Simulation summary

r2SCAN+rVV10 gives the (010) surface of MgCd3S3Se (Cm) (8.3 Å film) (remark: doubtful: it includes the strain energy of another functional's geometry) a surface formation energy of 0.57 J/m^2.
r2SCAN meta-GGA gives a (100)-oriented surface of Zn2CdO3 (Cmc2_1) (10.1 Å film) a surface formation energy of 1.13 J/m^2.
BEEF-vdW gives the (001) surface of NbW6Mo5 (Immm) (20.1 Å film) (remark: doubtful: it includes the strain energy of another functional's geometry) a surface formation energy of 3.21 J/m^2.
MS0 gives a (110)-oriented surface of CsCl-type LaAg (8.0 Å film) (remark: doubtful: it includes the strain energy of another functional's geometry) a surface formation energy of 0.80 J/m^2.
r2SCAN meta-GGA predicts that the (100) surface of CoNi2Zn (I4/mmm) (7.1 Å film) has a surface formation energy of 2.03 J/m^2.
HSE12s gives the (110) surface of Cu2O (Cmcm) (13.1 Å film) (remark: doubtful: it includes the strain energy of another functional's geometry) a surface formation energy of 0.59 J/m^2.
HISS predicts that a (11-20)-oriented surface of NaO (P6_3/mmc) (9.2 Å film) (remark: doubtful: it includes the strain energy of another functional's geometry) has a surface formation energy of 0.77 J/m^2.
PET-OMat-S (machine-learned potential) predicts that a (101)-oriented surface of Zr2TiGa2 (P4/mbm) (9.9 Å film) has a surface formation energy of 1.80 J/m^2.
MS-PBEl gives the (11-20) surface of Ba3As (R-3m) (9.2 Å film) (remark: doubtful: it includes the strain energy of another functional's geometry) a surface formation energy of 0.38 J/m^2.
r2SCAN+SOC predicts that a (100)-oriented surface of SrScIn (P4/nmm) (7.4 Å film) has a surface formation energy of 0.95 J/m^2.
r2SCAN meta-GGA gives a (100)-oriented surface of Cr8N (P4_2/mnm) (8.2 Å film) a surface formation energy of 3.28 J/m^2.
DFT (PBEsol) predicts that a (010)-oriented surface of Pb3S2Te (C2/c) (19.5 Å film) has a surface formation energy of 0.36 J/m^2.